First-principles data

Formula; Symmetry; System; Functional; Result
CdZn2Te3; P3m1; (11-20) surface, 6.5 Å film; LDA; "mean nearest-neighbour distance 2.596 Å; film thickness (nucleus to nucleus) 4.994 Å; closest atom–atom distance 2.548 Å"
Cd1 Mg2 S4 Zn1(11-20) surface; No. 156; t_film = 4.0 Å; PBE; "mean nearest-neighbour distance 2.352 Å; film thickness (nucleus to nucleus) 2.637 Å; closest atom–atom distance 2.271 Å"
Bi1 Ge2 Sb1 Te5(010) surface; No. 8; t_film = 12.1 Å; PBEsol; "mean nearest-neighbour distance 2.814 Å; film thickness (nucleus to nucleus) 9.873 Å; closest atom–atom distance 2.726 Å"
Hf1 Si6 Ta2(001) surface; No. 21; t_film = 6.6 Å; r²SCAN; "mean nearest-neighbour distance 2.567 Å; film thickness (nucleus to nucleus) 4.543 Å; closest atom–atom distance 2.536 Å"
SnSiO4; P-421m; (100) surface, 4.5 Å film; PBE; "mean nearest-neighbour distance 1.700 Å; film thickness (nucleus to nucleus) 4.055 Å; closest atom–atom distance 1.639 Å"
NbAl12; Im-3; (001) surface, 11.4 Å film; PBEsol; "mean nearest-neighbour distance 2.723 Å; film thickness (nucleus to nucleus) 10.08 Å; closest atom–atom distance 2.630 Å"
Al2 As2 In1 P1(100) surface; No. 119; t_film = 6.1 Å; PBEsol; "mean nearest-neighbour distance 2.444 Å; film thickness (nucleus to nucleus) 4.728 Å; closest atom–atom distance 2.364 Å"
Bi1 Te2 Tl1(10-10) surface; No. 166; t_film = 5.3 Å; PBE; "mean nearest-neighbour distance 3.031 Å; film thickness (nucleus to nucleus) 4.381 Å; closest atom–atom distance 2.882 Å"
ThCr2Si2-type YIr2Si2(100) surface; -; t_film = 12.0 Å; LDA; "mean nearest-neighbour distance 2.478 Å; film thickness (nucleus to nucleus) 10.41 Å; closest atom–atom distance 2.314 Å"
L12 MgAg3; Pm-3m; (111) surface, 9.4 Å film; PBEsol; "mean nearest-neighbour distance 2.851 Å; film thickness (nucleus to nucleus) 7.233 Å; closest atom–atom distance 2.835 Å"
In3Ga3S2Se4; Cm; sheet, 1 layer; PBE+D3(BJ); "mean nearest-neighbour distance 2.509 Å; geometric thickness (center to center of the outermost atoms) 5.185 Å; lattice parameter along the a axis 3.837 Å; b 19.90 Å"
ordered W0.25Mo0.75(110) surface; No. 67; t_film = 7.8 Å; PBE; "mean nearest-neighbour distance 2.583 Å; film thickness (nucleus to nucleus) 6.130 Å; closest atom–atom distance 2.539 Å"
Mo1 Se1 Te1; No. 186; 2D sheet, 5L; PBE+D3(BJ); "mean nearest-neighbour distance 2.597 Å; geometric thickness (center to center of the outermost atoms) 29.85 Å; average layer spacing d_avg 6.588 Å"
B2 Co1 Ni1(001) surface; No. 11; t_film = 16.0 Å; PBEsol; "mean nearest-neighbour distance 1.924 Å; film thickness (nucleus to nucleus) 14.79 Å; closest atom–atom distance 1.778 Å"
Cl4 Fe1 Mn1; No. 12; 2D sheet, 2L; rVV10; "mean nearest-neighbour distance 2.509 Å; geometric thickness (center to center of the outermost atoms) 8.621 Å; average layer spacing d_avg 5.809 Å"
Li2SnN2; P-3m1; (10-11) surface, 7.6 Å film; PBE; "mean nearest-neighbour distance 2.118 Å; film thickness (nucleus to nucleus) 6.871 Å; closest atom–atom distance 2.086 Å"